crystal & symmetry & system & functional & remark & result \\
\hline
AlRh₂Mo & P4/mmm, No. 123 & (110) surface plane, 7.9 Å thick film & DFT-HSE06 & doubtful: it includes the strain energy of another functional's geometry & surface formation energy 2.63 J/m² \\
Pt₃Mn₂Ti & Cmmm, No. 65 & (010) surface plane, 5.9 Å thick film & r2SCAN+SOC & not the ground state; doubtful & work function 4.62 eV \\